DFT-PBEsol predicts that the band of the bend of OH bonded to Si (mixed with the Si-O stretch of OH bonded to Si; the higher in wavenumber of 2 such; one mode per cell) at the reacting site after the step O-SiMe3* + ZrCl4 → O-ZrCl3* + SiMe3Cl (earlier: SiMe3(NMe2) binds at O-H and loses NMe2 as HNMe2) on hydroxylated α-cristobalite SiO2(101) (single silanols, 4.9 OH/nm²) (1.6 nm² cell) (remark: not checked against measurements; the product may have lower forms; rough, from few k-points) has an integrated IR absorption intensity per cell, summed over both in-plane polarisations of 130 km/mol.
r2SCAN+rVV10//rev-vdW-DF2 gives the reaction 21/5 Ti5Si3(s) + SiH3CH3(g) → 17/5 Ti5Si4(s) + 3 TiH2(s) + TiC(s) (remark: not checked against measurements) an electronic energy change of the reaction, ΔE of -4.53 eV, a reaction free energy at 200 °C with each gas at 1 bar of -3.40 eV, a reaction free energy at 300 °C with each gas at 1 bar of -3.13 eV and a reaction free energy at 400 °C with each gas at 1 bar of -2.86 eV.
r2SCAN on r2SCAN+rVV10 geometries predicts that a surface Hf atom (bonded to 6 O, and to F of the adsorbate; 1.8 Å below the adsorbate-free surface's top heavy atom) beside intact adsorbed CH3F on hydroxylated monoclinic HfO2(-111) surface (2.3 terminal OH/nm², 2.3 bridging OH/nm²) (coverage 0.76 per nm²) has a ground-state Bader charge of Hf of 2.66 e and a Bader charge on Hf in the core-hole state, including the charge of the hole of 2.81 e.
DFT-HSE06 gives F_{i} in ordered In0.25Al0.75As (P-43m) (an ordered alloy, with the pure elements as reservoirs) (remark: a lower state may be missing; not checked against measurements) an E_form (EF at midgap) of -2.90 eV, an equilibrium charge state for a mid-gap Fermi level of -1 e, a ΔEf(q = +1) with the Fermi energy at the VBM of -2.42 eV and a ΔEf(q = -1) with the Fermi energy at the VBM of -1.82 eV.
DFT-HSE06 gives an O vacancy with added N near the interface of amorphous HfO2 on amorphous SiO2 (1.2 Å into the amorphous HfO2 from interface 1) (remark: one site in one model; shallow levels aren't counted; the passivant doesn't stay bonded at the defect; includes a wider rearrangement of the stack; a more oxidized form may be more stable) a stable charge state at the VBM of amorphous HfO2 of 5 e and a defect charge state with the Fermi level at the conduction band edge of amorphous HfO2 of -1 e.
r2SCAN+rVV10//rev-vdW-DF2 predicts that the reaction Ni(CH2CHCH2)(Cp)* → Ni(Cp)* + CH2CHCH2* on Ni/Si-terminated NiSi(111) precovered with 2.6 N(CH3)2 per nm² (1.16 nm² cell) (remark: the same calculation in rev-vdW-DF2 missed its lab check on clean surfaces' barriers; the barrier may be too high, as the path starts above the reactants' lowest state; the layer rearranges into a higher form than its reference, and a lower one may exist; any barrier to entering the layer is left out) has an apparent activation barrier, referenced to the gas-phase reactant of -0.42 eV.
transition-state theory on RPBE with PBEsol's prefactor predicts that Au/Pt(111) (single adatom, 3% biaxial tensile strain) (remark: not checked against measurements) has a single-path hopping rate in the most favorable direction at 25 °C of 3.1e+08 s⁻¹, a single-path hopping rate in the most favorable direction at 100 °C of 1.8e+09 s⁻¹, a single-path hopping rate in the most favorable direction at 250 °C of 1.3e+10 s⁻¹ and a single-path hopping rate in the most favorable direction at 400 °C of 3.7e+10 s⁻¹.
a mean-field microkinetic model on optB88-vdW//rev-vdW-DF2 (worse than guessing on published processes) predicts that thermal ALD of Ni on Ni(111) from Ni(Me-amd)2, then NH3 (doses: 10 Pa for 2 s then 100 Pa for 10 s, with 5 s purges, Me-amd: N,N'-dimethylacetamidinate) (remark: this model missed its lab check; the model has no sink for the precursor's carbon, so any that stays limits growth; saturation is unsure, as dense layers rebuild the surface; self-limited growth, with solid C favoured) has a net areal density of Ni atoms added per cycle at 300 °C of 0.92 atoms/nm².
r2SCAN+rVV10 gives the reaction NiCl2(NH3)* + 2 H* (on O) → Ni vacancy holding 2 H + NiCl2(NH3)(g) at a top Ni atom (originally bonded to 5 O) on clean NiO(100) slab (1.38 nm² cell) (remark: not checked against measurements) a desorption energy (E_des) of the etch product of 2.99 eV.
DFT-r2SCAN gives an O atom (bonded to 2 In and 2 Ga; 3.26 Å from the defect) at an O vacancy holding one H (charge -1; as H on metal; the missing O was bonded to 1 In and 3 Zn; nearest metals Zn at 2.0 Å, Zn at 2.2 Å, In at 2.2 Å, Zn at 2.4 Å and Zn at 3.2 Å) in amorphous InGaZnO_x (In/Ga/Zn molar ratio 2/1/3) (remark: such values missed their lab check; a learned potential made the glass; it may ionize in a larger cell; metals trap two of the electrons, and in HSE06 such forms are almost never as stable as charge +1) a C_Q(¹⁷O) of 3.07 MHz and a quadrupole asymmetry parameter η of 0.42.
optB86b-vdW on r2SCAN geometries gives Mo migration by the vacancy mechanism in V2AlC (P63/mmc) (on Al's site, paired with a vacancy of Al) (remark: not checked against measurements) a binding energy of the solute–vacancy pair (positive values mean binding) of -0.03 eV.
RPBE + transition-state theory with a kT/h prefactor gives a Ge dangling bond (backed by two Ge and one Si) near the interface of SiO2 on relaxed Si0.25Ge0.75(001) (0.5 Å into the Si0.25Ge0.75 from interface 2, total charge 0, reaction: Ge• + NH3 → Ge-NH2 + H) (remark: one path at one site in one model; the bonds that change differ from those named; the released atom ends up bonded, not free; not checked against measurements) a log10 of the reverse-reaction rate per second with zero-point vibrational energy correction, 125 °C of 10.6 and a log10 of the reverse-reaction rate per second with zero-point vibrational energy correction, 400 °C of 11.8.